When the (100) surface plane of Eu-Zn-Sn compound EuZn₂Sn₂ [P4/nmm, #129] (9.1-Å-thick slab) is calculated with HISS, the net spin moment is 1.41 μB per atom.
When the (001) surface plane of Mn-Co compound MnCo₈ [I4/mmm, #139] (3.5-Å-thick slab) is calculated with PBEsol, the surface energy γ is 2.80 J/m².
When the (110) surface plane of Mg-Zr-Zn compound MgZrZn₂ [Fm-3m, #225] (20.7-Å-thick slab) is calculated with r2SCAN, the WF is 4.37 eV.
We ran HSE06 on MgCoO₃ (magnesium cobalt oxide) [R-3, #148] and found that its calculated E_gap is 2.40 eV.
We ran rev-vdW-DF2 on neutral antisite Mo on the Ta sublattice (MoTa) (site 3 of 4) in Ta₄NbMo₂C₇ (tantalum niobium molybdenum carbide) [Cm, #8] (42-atom supercell) and found that its DOS within ~0.4 eV of EF is 0.374 states/eV per atom.
When a neutral Ga vacancy in Sc5Ga2Te [Fmmm] (32-atom cell, from the pure elements) is calculated with LDA (remark: doubtful: it includes the strain energy of another functional's geometry), the formation energy E_f is 2.67 eV.
We ran r2SCAN+rVV10 on Co substituting for Fe in TaRuFeAl [F-43m] (1 in 8) and found that its calculated electronic gap between occupied and empty levels is 0.000 eV.
We ran PET-OMat-S (machine-learned potential) on the Ni-Ag-Al compound NiAg₂Al₄ [I4mm, #107] and found that its mean atomic volume is 15.5 Å^3/atom.
When the (101) surface plane of Zr-Sn compound Zr₂Sn [I4/mcm, #140] (8.7-Å-thick slab) is calculated with PBEsol, the surface energy γ is 1.64 J/m².
We ran PBEsol on the (101) surface of Co2TlSe2 [I4/mmm] (10.9 Å film) and found that its WF is 4.51 eV.
We ran r2SCAN on the (11-20) surface plane of BaYZn₂Ge₂ (barium yttrium zinc germanide) [P-3m1, #164] (8.5-Å-thick slab) and found that its surface energy γ is 0.97 J/m².
We ran HSE06 on Ni substituting for Si (NiSi) in ilmenite-type ZnSiO₃ [R-3, #148] (on 1 of 14 sublattice sites) and found that its calculated electronic gap between occupied and empty levels is 3.594 eV.
When Ca2Ga4SnGe [Cmmm] is calculated with PET-MAD-S 1.6 (machine-learned potential), the mean atomic volume is 21.0 Å^3/atom.
When the (11-20) surface of TiTaZnC [R3m] (4.6 Å film) is calculated with PBEsol, the calculated E_gap is 0.00 eV.
When Ti6C2NO3 [C2/m] is calculated with HSEsol, the DOS within ~0.4 eV of EF is 0.311 states/eV per atom.
We ran HSE06 on neutral interstitial H (Hᵢ) in Sc-Ir compound Sc₅Ir₃ [P-1, #2] (supercell size: 32 atoms, chemical potential limit: Sc-rich) (remark: doubtful: it includes the strain energy of another functional's geometry) and found that its formation energy E_f is -0.46 eV.